{"formula": "Mo(110) with one threefold-site O atom per two top-layer Mo atoms (2×1 periodicity)", "case": "Zn atom (in C2H5Zn; bonded to C, and to 3 Mo of the surface) of reacted ZnEt2 (split into C2H5Zn (on Mo) and C2H5 (on Mo)), at a coverage of 0.89/nm²", "xc": "PBEsol ΔSCF on r2SCAN+rVV10 geometries", "remark": "not checked against measurements; other products may be lower", "core-level Zn 2p3/2 binding-energy shift (relative to Zn bonded to 2 C in gaseous ZnEt2, after adding the adsorbate-free surface's work function) [eV]": -1.85}
{"formula": "wurtzite GaN co-doped with Mg (33.3% of cation sites) and Ta (16.7% of cation sites)", "case": "0 GPa, Ga24Mg16Ta8N48 quasirandom supercell, single configuration", "xc": "r2SCAN+rVV10", "cell volume per cation [Å^3]": 24.48, "lattice parameter ratio c/a": 1.573, "mean wurtzite u value": 0.3850}
{"formula": "wurtzite ZnO with Mg on 50% of the cation sites", "case": "(0001) film at +1% biaxial strain, one quasi-random Zn24Mg24O48 cell", "xc": "r2SCAN+rVV10", "cell volume per cation [Å^3]": 23.61, "lattice parameter ratio c/a": 1.546, "mean wurtzite u value": 0.3915, "average biaxial film stress σf (compressive negative) [GPa]": 1.9}
{"formula": "amorphous mixed oxide of indium, gallium and zinc in the atomic proportions 5:1:6", "case": "O atom (neighbours Zn at 2.12 Å (which has 4 O), In at 2.13 Å (5 O), In at 2.16 Å (5 O), Zn at 2.17 Å (5 O); 2.27 Å from the defect) at an O vacancy (charge +2; the missing O was bonded to 1 In and 3 Zn; nearest metals Zn at 2.0 Å, In at 2.3 Å, Zn at 2.4 Å, Zn at 2.5 Å and In at 3.6 Å), convolved with a 1 eV broadening function, energies calibrated on the observed peak of ZnO", "xc": "LAK with a full core hole on r2SCAN geometries", "remark": "such values missed their lab check; a learned potential made the glass", "O K-edge XANES peak energy (peak 5 of 6) [eV]": 543.7, "O K-edge XANES peak energy (peak 6 of 6) [eV]": 546.7}
{"formula": "baddeleyite-type (P21/c) ZrO2 with 12.5% Mo substitution and 6.25% charge-compensating vacancies, both as a share of cation sites", "case": "0 GPa, Zr26Mo4O64 quasirandom supercell, single configuration", "xc": "DFT-HSE06", "remark": "not checked against measurements", "average high-frequency dielectric constant ε∞": 4.56}
{"formula": "C2H4⁺ + Au + 2e⁻ fragmentation channel of gas-phase Au(C2H4) under electron ionization", "xc": "r2SCAN-D4//ωB97X-D3(BJ)", "remark": "not checked against measurements", "thermochemical threshold Eth(0 K) [eV]": 10.98}
{"formula": "amorphous mixed oxide of indium, gallium and zinc in the atomic proportions 5:1:3", "case": "Zn atom (bonded to 5 O; 2.62 Å from the defect) at interstitial H (charge -1; as a hydroxyl; nearest metals Zn at 2.3 Å, Zn at 2.6 Å, Zn at 2.6 Å, In at 2.7 Å and Ga at 3.0 Å)", "xc": "LAK on r2SCAN geometries", "remark": "such values missed their lab check; a learned potential made the glass; it may ionize in a larger cell; metals trap two of the electrons, and in HSE06 such forms are almost never as stable as charge +1", "⁶⁷Zn quadrupole coupling C_Q (eQV_zz/h) [MHz]": 16.2}
{"formula": "tetragonal P42/nmc HfO2 co-doped with Al on 6.25% of cation sites and F on 3.12% of anion sites", "case": "0 GPa, Hf30Al2O62F2 quasirandom supercell, single configuration", "xc": "DFT-HSE06", "remark": "the same calculation in r2SCAN+rVV10 missed its lab check; the tetragonal cell is distorted, and is tetragonal only on average; the cell is held, and may deform if free; functionals disagree widely", "⟨ε^S⟩, static relative permittivity": 51.7, "lowest principal static dielectric constant at constant strain": 18.5, "intermediate principal value of the clamped static dielectric tensor": 39.4, "highest principal static k value at fixed strain": 97.1}
{"formula": "(101) face of alpha-cristobalite SiO2 carrying 4.9 hydroxyls per square nanometre as single silanols", "case": "N atom (in C6H20InN3; bonded to 2 C and In; accepting an H bond from O) of reacted In(NMe2)3 (turned into C6H20InN3 (with H2 from the slab, on O)), at a coverage of 0.61/nm²", "xc": "r2SCAN ΔSCF on r2SCAN+rVV10 geometries", "remark": "its lab check passed, but had no case like this; other products may be lower", "binding energy Eb of the nitrogen 1s level with respect to the vacuum level of the surface without adsorbates (calibrated to one measured line) [eV]": 404.08}
{"formula": "amorphous hydrogenated silicon with 10 at.% hydrogen content (simulated as H12Si108)", "case": "reaction Si-H + H2O → Si-OH + H2 of one molecule with one Si-H bond, at one 1.5 Å bond picked for a low transition state, with the attacked Si bonded to H at 1.50, Si at 2.32, Si at 2.37 and Si at 2.38 Å, and the leaving H to 1 Si", "xc": "r2SCAN+rVV10", "remark": "this method missed its lab check on reaction energies; a learned potential made the glass; some cells of the glass have a lower form", "Gibbs energy of reaction ΔrG (25 °C, by-product as a free gas, all partial pressures 1 bar) [eV]": -0.69, "Gibbs energy of reaction ΔrG (400 °C, by-product as a free gas, all partial pressures 1 bar) [eV]": -0.61, "Gibbs energy of reaction ΔrG (900 °C, by-product as a free gas, all partial pressures 1 bar) [eV]": -0.54}
{"formula": "CHCHCCHCH/δ-Ni2Si(100) (Ni-terminated, axes b < a < c)", "xc": "rev-vdW-DF2", "net Bader charge of the adsorbate [e]": -1.36, "ΔΦ_ads at an area of 1.05 nm² per adsorbate [eV]": -0.57, "ω_max of the adsorbate (harmonic) [1/cm]": 3019}
{"formula": "cleavage of the Rh(CO)(NO)–CO bond in gas-phase Rh(CO)2(NO)", "xc": "CCSD(T)//ωB97X-D3(BJ)", "remark": "not checked against measurements; some of this molecule's thresholds have a large triples correction", "ΔE_diss(0 K) [eV]": 1.06}
{"formula": "MgPd5P", "sg": "P4/mmm", "xc": "r2SCAN + SOC", "remark": "not checked against measurements", "e-ph coupling constant": 0.174, "a-axis transport EPC constant": 0.178, "transport electron-phonon coupling strength λtr for current along c": 0.172, "logarithmic mean phonon energy, ω_log [meV]": 16.4}
{"formula": "surface reaction CH3C(CH)CH3(ads) → CH3C(C)CH3(ads) + H(ads) on the Mo/N-terminated (001) plane of β-Mo2N", "xc": "harmonic transition-state theory on r2SCAN+rVV10//rev-vdW-DF2", "remark": "the same calculation in rev-vdW-DF2 missed its lab check on barriers", "decadic logarithm of the forward rate coefficient in s⁻¹ at 200 °C": 11.6, "decadic logarithm of the forward rate coefficient in s⁻¹ at 300 °C": 11.9, "decadic logarithm of the forward rate coefficient in s⁻¹ at 400 °C": 12.2, "log10 of the reverse rate coefficient in s⁻¹ per surface site at 300 °C, for unit coverages of the reacting species": 6.6}
{"formula": "Si-Si cleavage reaction between F⁻(aq) and the Si(OH)F2-SiH3 cluster model of silicon", "case": "explicit solvation by 3 further H2O, 1 mol dm⁻³ etchant, by an associative mechanism", "xc": "ωB97M-V/SMD//B3LYP-D4", "remark": "this method missed its lab check", "gas-phase ΔEel part of the activation Gibbs energy at 25 °C [kJ/mol]": 66.1, "continuum solvation contribution to the Gibbs energy of activation at 25 °C [kJ/mol]": 14.3, "ΔZPE term of the free-energy barrier ΔG‡ at 25 °C [kJ/mol]": -8.6, "thermal contribution to the activation enthalpy (excluding zero-point energy) at 25 °C [kJ/mol]": -0.7, "ΔG‡ − ΔH‡ at 25 °C (entropic term, −TΔS‡) [kJ/mol]": 0.5}
{"formula": "bare Ru(0001) surface", "case": "tetrakis(tert-butoxo)hafnium adsorbed on a full inhibitor layer of acetylacetone (enol) (bound by Hacac → C5H7O2* + ½ H2; 2.5 per nm²), less one molecule per cell,, 1.57 nm² surface unit cell, gas-phase pressure of 10 Pa", "xc": "transition-state theory on optB88-vdW//r2SCAN+rVV10", "remark": "not checked against measurements; with estimated vibrations", "log10(θ) at adsorption-desorption equilibrium for the intact molecule, 250 °C, reactions ignored": -3.2}
{"formula": "self-supporting (100)-cut sheet of tetragonal anatase (I41/amd) TiO2 made up of 8 layers of cations", "case": "2 by 1 cell, top and bottom faces each with 4 × (O removed, NH put in its place) per 72 Å² cell", "xc": "r2SCAN+rVV10", "remark": "not checked against measurements; these methods wrongly put other TiO2 phases below rutile", "energy relative to the bulk rutile (P42/mnm) phase and free NH3 and H2O at 0 K [meV per cation]": 498.9, "relative energy of the corresponding bulk phase (bulk rutile, P42/mnm, taken as zero) [meV per cation]": -4.3}
{"formula": "gas-phase ligand exchange Ru(C2H5)Cp(CO)2 + SiH3N(CH3)2 → Ru(N(CH3)2)Cp(CO)2 + SiH3CH2CH3", "xc": "transition-state theory with Eckart tunneling on PBE0-D3(BJ)//ωB97X-D3(BJ)", "remark": "not checked against measurements; part of the path wasn't followed, so the barrier may be higher", "log10 k_HPL at 100 °C (k in cm³/molecule/s)": -50.3, "log10 k_HPL at 200 °C (k in cm³/molecule/s)": -43.2, "log10 k_HPL at 300 °C (k in cm³/molecule/s)": -38.5, "log10 k_HPL at 400 °C (k in cm³/molecule/s)": -35.2}
{"formula": "Si(111) with 100% of its topmost atoms present as Si–H (one H each)", "case": "band of the antisymmetric C-H stretch of CH3 bonded to Si (6 modes per cell) at the reacting site after the step Si-H* + SiMe3(NMe2) → Si-SiMe3* + HNMe2, 1.2 nm² surface cell", "xc": "rev-vdW-DF2", "remark": "the product may have lower forms", "average length of the stretching bonds [Å]": 1.102}
{"formula": "AlMe3 adsorbed on bare amorphous HfO2", "case": "coverage 0.84 per nm², intact", "xc": "HSE06-D3//r2SCAN+rVV10", "remark": "not checked against measurements; one small patch, and a learned potential made the glass; counts from the monomer, though the vapour can be largely dimers", "energy of adsorption, negative when adsorption is favorable [eV]": -2.58}
{"formula": "the reaction CH3NCCH* → CH2NCCH* + H* on Al/Co-terminated CoAl(110)", "xc": "harmonic transition-state theory on rev-vdW-DF2", "remark": "this method missed its lab check on barriers", "decadic logarithm of the forward rate coefficient in s⁻¹ at 200 °C": 7.1, "decadic logarithm of the forward rate coefficient in s⁻¹ at 300 °C": 8.1, "decadic logarithm of the forward rate coefficient in s⁻¹ at 400 °C": 8.9, "log10 of the reverse rate coefficient in s⁻¹ per surface site at 300 °C, for unit coverages of the reacting species": 5.5}
{"formula": "Si(OEt)4 adsorbed on fluorinated α-Al2O3(0001), with 15.3 bridging F per nm²", "case": "adsorbed as the whole molecule, 0.73 per square nanometre", "xc": "r2SCAN+rVV10", "surface preparation energy (distortion to the adsorption geometry) [eV]": 0.01, "adsorbate strain energy (distortion/interaction analysis) [eV]": 0.02, "interaction energy (E_int) of the distorted fragments, adsorbate and surface [eV]": -0.71, "dispersion component of the adsorption energy from the nonlocal correlation functional [eV]": -0.52}
{"formula": "amorphous In-Zn-O with In:Zn = 1:1", "case": "Zn atom (neighbours O at 1.96, 1.97, 2.03, 2.09 and 2.35 Å; nearest metal Zn at 2.95 Å; 2.41 Å from the defect) at interstitial H (charge +1; as a hydroxyl; nearest metals Zn at 2.2 Å, Zn at 2.4 Å, Zn at 2.5 Å, In at 2.6 Å and In at 2.7 Å)", "xc": "DFT-r2SCAN", "remark": "not checked against measurements; a learned potential made the glass; includes a lasting rearrangement of the glass; without the cell's charged background, about 0.2 eV higher per unit of positive charge; with the core hole its sign may differ", "initial-state contribution to the Zn 1s binding energy shift from the average over Zn atoms in the defect-free film [eV]": -0.32, "initial-state zinc 1s core-electron binding energy minus that of the same atom without the defect [eV]": -0.34}
{"formula": "Zn at the Σ3(112)[1-10] symmetric tilt GB in fcc Cu", "case": "taking the place of copper atoms, 6.39 solute atoms per square nanometre", "xc": "r2SCAN + Landauer transport", "remark": "this method missed its lab check on pure metals' clean boundaries; may not be converged", "RA_doped − RA_clean [fΩ m²]": 0.055, "areal resistance [fΩ m²]": 0.160, "mean electron reflection probability [%]": 15.3, "Landauer–Büttiker conductance per unit area [×10¹⁵ S/m²]": 0.9553}